Computed values

## the reaction CH3CHCH2NCH3* → CH3CHCHNCH3* + H* on Al/Cu-terminated θ-CuAl2(101)
optB88-vdW//rev-vdW-DF2 results
remark: not checked against measurements; the surface itself rearranges
reaction energy (each species adsorbed separately): 0.15 eV

## Al–amidinate bond cleavage in Al(N(CH₃)₂)(Me-amd)* yielding Al(N(CH₃)₂)* + Me-amd* on RuAl(110) with Al/Ru termination, Me-amd: N,N'-dimethylacetamidinate
optB88-vdW//rev-vdW-DF2 results
remark: this method puts whole depositions too far uphill
reaction energy (each species adsorbed separately): 0.44 eV

## β-Si₃N₄(0001) surface with 6.0 NH₂/nm² and 6.0 NH/nm², reaction N-H* + N-Sn(NMe2)3* → (N)2Sn(NMe2)2* + HNMe2 (later ligand exchange; following N-H* + Sn(NMe2)4 → N-Sn(NMe2)3* + HNMe2; the grafted Sn is bonded to one NH of the surface), slab area 1.50 nm² per cell
rev-vdW-DF2//r2SCAN+rVV10 results
remark: not checked against measurements; may be largely strain
reaction energy (to the separated products): 0.52 eV
reaction energy (to the adsorbed products, before desorption): 0.23 eV
desorption energy of the gaseous product: 0.29 eV

## reaction AlH(CH3)2* → Al(CH3)2* + H* on Al/Sc-terminated Al3Sc(111) precovered with 2.5 (MeCp) per nm², cell cross-section 2.03 nm^2
optB88-vdW//rev-vdW-DF2 results
remark: this method puts whole depositions too far uphill; the surface itself rearranges; the layer rearranges into a higher form than its reference, and a lower one may exist; may include a further rebuilding of the surface
reaction energy (each species adsorbed separately): -0.11 eV

## ZrBr* to Zr* + Br* step over Al-terminated D023 ZrAl₃(110)
RPBE//rev-vdW-DF2 results
remark: this method puts whole depositions too far uphill
reaction energy (each species adsorbed separately): 0.80 eV

## reaction Mo(N(CH3)2)2* → Mo(CH3NCH2)(N(CH3)2)* + H* on Si-terminated Mo5Si3(110)
rev-vdW-DF2 results
remark: this method puts whole depositions too far uphill
reaction energy (each species adsorbed separately): -0.50 eV

## clean Si(001)-(2×1) under +3.0% biaxial strain, reaction S (adatom) + Si (top layer) → S (top layer) + Si (adatom) (an adatom's exchange into the top layer), periodic surface cell, 2.51 nm²
r2SCAN+rVV10 results
remark: not checked against measurements; a bare dimer is flat rather than buckled in some state; on this stretched face a flat dimer may be lower
reaction energy: 1.35 eV
reaction energy (to the product, at the best site found): 0.85 eV

## scission of surface-bound CH₂NC into surface-bound CH₂ and CN on the Ni/Si termination of NiSi(111)
rev-vdW-DF2 results
remark: not checked against measurements
reaction energy (each species adsorbed separately): -0.30 eV

## reaction NH* → H* + N* on Al/Ni-terminated NiAl(110) precovered with 7.5 Al(CH3) per nm², cell cross-section 0.94 nm^2
rev-vdW-DF2 results
remark: not checked against measurements; an adsorbed state may be short-lived
reaction energy (each species adsorbed separately): 0.79 eV

## amorphous H₁₂Si₁₀₈ (a-Si:H, 10 at.% H), reaction Si-Si + HCl → Si-Cl + H-Si of one molecule with one Si-Si bond, at one 2.43 Å bond picked for a low product, with the attacked Si bonded to 4 Si, and the leaving Si to 4 Si at angles of 62°, 91° and 119° to the bond
rev-vdW-DF2 on r2SCAN+rVV10 geometries results
remark: the same calculation in r2SCAN+rVV10 missed its lab check on reaction energies; a learned potential made the glass; some cells of the glass have a lower form; the molecule falls apart with no barrier
reaction energy (from the free gas and the empty glass, negative if favourable): -1.64 eV

## N₂O* dissociation into N₂* + O* on the Rh(111) surface at an acac coverage of 1.9 nm⁻², 1.57 nm² cell, acac: acetylacetonate
RPBE//rev-vdW-DF2 results
remark: not checked against measurements
reaction energy (each species adsorbed separately): -2.53 eV

## Si(100)-(2×1):H with one H per dimer atom, etch step (*Si)2(*SiH)SiH + F2(g) → (*Si)2SiHF + *SiHF (F2 breaking the Si-Si dimer bond; doped with As; As in place of a subsurface Si, two bonds from the site), supercell cross-section 1.18 nm²
HSE06-D3(BJ)//r2SCAN+rVV10 results
remark: not checked against measurements; a state is metallic, and so sensitive to the k-mesh; for very heavy doping, and the dopant's effect is uncertain by about 0.1 eV; its electronic state is in doubt
reaction energy (from the separated reactants to the product): -7.58 eV

## elementary step H₂(ads) + Cl(ads) → HCl(ads) + H(ads) on Al/Co-terminated CoAl(110) at a precoverage of 7.7 Cl nm⁻², cell cross-section 0.91 nm^2
r2SCAN+rVV10//rev-vdW-DF2 results
remark: not checked against measurements; it may split as it lands; the slab's lower magnetic state isn't used
reaction energy (each species adsorbed separately): 0.07 eV

## Ge(100)-(2×1):H with one H per dimer atom, etch step (*Ge)2GeBr2 → the surface without it + GeBr2(g) (GeBr2 leaving; once the site has reacted with 1 HBr), supercell cross-section 1.28 nm²
rev-vdW-DF2//r2SCAN+rVV10 results
remark: r2SCAN+rVV10 missed its lab check on desorption
reaction energy (to the separated products): 1.91 eV

## reaction AlH(Me-amd)* → AlH* + Me-amd* on Al-terminated Ni2Al3(10-11), Me-amd: N,N'-dimethylacetamidinate
optB88-vdW//rev-vdW-DF2 results
remark: this method puts whole depositions too far uphill
reaction energy (each species adsorbed separately): -0.01 eV

## elementary step *C₂H₆ → *C₂H₅ + *H on tetragonal-phase MoSi₂(110) with mixed Mo/Si termination
optB88-vdW//rev-vdW-DF2 results
remark: not checked against measurements
reaction energy (each species adsorbed separately): 0.41 eV

## Si₃H₈(ads) → SiH₃SiH₂(ads) + SiH₃(ads) on the Si-terminated (110) surface of Mo₃Si at a N(CH₃)₂ precoverage of 3.7 nm⁻², cell cross-section 1.35 nm^2
rev-vdW-DF2 results
remark: not checked against measurements; the layer rearranges into a higher form than its reference, and a lower one may exist; an adsorbate has partly split; the search may have missed a lower arrangement of the layer
reaction energy (each species adsorbed separately): -0.76 eV

## elementary step cyclo[C(CO)CHCHCHCH]* + O* -> cyclo[C(CO)CCHCHCH]* + OH* on the Pt(111) surface
r2SCAN+rVV10//rev-vdW-DF2 results
remark: not checked against measurements
reaction energy (each species adsorbed separately): 0.73 eV

## breakdown of CH₃OH* into CH₃* and OH* on an Mo(110) surface carrying a preadsorbed Cl layer of 8.9 atoms per nm², cell cross-section 1.12 nm^2
optB88-vdW//rev-vdW-DF2 results
remark: not checked against measurements; the layer rearranges into a higher form than its reference, and a lower one may exist
reaction energy (each species adsorbed separately): -0.25 eV

## Si₂N₂O in the amorphous state, reaction Si-O + CH3OH → Si-OCH3 + H-O of one molecule with one Si-O bond, minimum over the sampled bonds of this type
r2SCAN+rVV10 results
remark: this method missed its lab check on reaction energies; a learned potential made the glass; the attacked bond doesn't fully break
reaction energy (from the free gas and the empty glass, negative if favourable): -0.69 eV

## reaction NiCl* → Ni* + Cl* on Ni-terminated δ-Ni2Si(100) (axes b < a < c) precovered with 15.3 Si per nm², cell cross-section 1.05 nm^2
r2SCAN+rVV10//rev-vdW-DF2 results
remark: this method puts whole depositions too far uphill; a bond is so stretched that an adsorbate may be little more than its pieces
reaction energy (each species adsorbed separately): -0.22 eV

## HCOOH* → HCOO* + H* on Ir(211) precovered with 1.6 hfac nm⁻², 1.82 nm² cell, hfac: hexafluoroacetylacetonate
RPBE//rev-vdW-DF2 results
remark: not checked against measurements
reaction energy (each species adsorbed separately): -0.77 eV

## amorphous CaMgSi2O6, reaction Si-O + HF → Si-F + H-O of one molecule with one Si-O bond, at one 1.6 Å bond picked for a low transition state, with the attacked Si bonded to 4 O, and the leaving O to 1 Si and 2 Ca at angles of 94° and 134° to the bond
r2SCAN+rVV10 results
remark: this method missed its lab check on reaction energies; a learned potential made the glass; other bonds change too; the search is unsure in glasses with a metal; the attacked bond doesn't fully break
reaction energy (from the free gas and the empty glass, negative if favourable): -0.55 eV

## CH₃NH₂* → CH₃NH* + H* on Al/Cu-terminated η2-CuAl(001) (axes b < c < a)
optB88-vdW//rev-vdW-DF2 results
remark: not checked against measurements
reaction energy (each species adsorbed separately): -0.35 eV